Simulation summary

Q: What does PBEsol+D3(BJ) give for demicheleite-(Cl) (BiSCl) ([010] axis strained uniaxially by -1.5%)?
A: The hole eff. mass (directional harmonic avg.) is 0.676 m₀.

Q: What does vdW-DF-cx give for Na2KS3 (Amm2) (+2.25% uniaxial deformation along [100], cell otherwise fixed)?
A: The electron effective mass m* is 0.52 m₀.